Calculated properties

| Compound | Case | Functional | Remark | Initial-state O 1s binding-energy shift (relative to its element's mean in the defect-free film) [eV] | Initial-state O 1s binding-energy shift (relative to the same atom without the defect) [eV] |
|---|---|---|---|---|---|
| a-InGaZnO4 at a low density of 4.75 g/cm³ | O atom (bonded to 2 In and 1 Ga; 3.34 Å from the defect) at interstitial H (charge +1; as a hydroxyl; nearest metals Ga at 2.4 Å, In at 2.6 Å, Zn at 2.8 Å, Ga at 3.2 Å and Zn at 3.3 Å) | DFT (r2SCAN) | not checked against measurements; a learned potential made the glass; without the cell's charged background, about 0.2 eV higher per unit of positive charge; with the core hole its sign may differ | -0.12 | 0.20 |